Simulation summary

We ran r²SCAN on MgZn4Te5 [I-4] and found that its formation energy is -0.66 eV/atom.
When RePd3 [P-6m2, no. 187] is calculated with r2SCAN+rVV10, the formation energy is 0.01 eV/atom.